We ran SevenNet-0 (machine-learned potential) on substitutional Sb on the As site in barium lanthanum nickel arsenide BaLaNi2As2 (P-3m1) (substitution level 1/8) and found that its ΔE_sub is 0.51 eV.
We ran r2SCAN meta-GGA on substitutional Li on the Cu site in intermetallic Pt4Cu2Al9 (P-1) (substitution level 1/4) and found that its ΔE_sub is 0.67 eV.
When substitutional Au on the Pd site in Nb2PdS4Se2 (C2/m) (substitution level 1/5) is calculated with optB86b-vdW (remark: doubtful: it includes the strain energy of another functional's geometry), the ΔE_sub is 1.00 eV.
When substitutional P on the Si site in Ca3OSi (Imma) (substitution level 1/8) is calculated with HSE06 hybrid DFT (remark: doubtful), the ΔE_sub is -0.69 eV.
We ran HSE06 hybrid DFT on substitutional Bi on the Sn site in intermetallic IrSn2 (Fm-3m) (substitution level 1/16) and found that its ΔE_sub is 0.64 eV.
When substitutional Cu on the Au site in intermetallic Hf5Co2Au (I4/mcm) (substitution level 1/4) is calculated with AM05 (remark: doubtful: it includes the strain energy of another functional's geometry), the ΔE_sub is 1.10 eV.
We ran DFT (PBEsol) on K substituting for Sr in SrSc2TiO6 (Pmn21) (1 in 4) and found that its ΔE_sub is 4.43 eV.
When substitutional Se on the Nb site in 2H-NbS2 (substitution level 1/8) is calculated with rev-vdW-DF2 (remark: doubtful: it includes the strain energy of another functional's geometry), the ΔE_sub is 4.79 eV.
We ran r2SCAN meta-GGA on Cd substituting for In (site 1 of 2) in Pd12CuIn3 (P4/mmm) (1 in 6) and found that its ΔE_sub is 0.80 eV.
We ran PET-OMat-S (machine-learned potential) on substitutional Br on the Se site (site 1 of 3) in chromium selenide Cr7Se8 (C2/m) (substitution level 1/16) and found that its ΔE_sub is 0.63 eV.
When substitutional Cd on the Lu site in Lu2O7Si2 (C2/m) (substitution level 1/6) is calculated with r2SCAN+D3(BJ), the ΔE_sub is 8.85 eV.
We ran OFR2 on substitutional Ga on the Sb site (next to 6 Se) in Sb2Se2Te (R3m) (substitution level 1/14) (remark: doubtful: it includes the strain energy of another functional's geometry) and found that its ΔE_sub is -0.25 eV.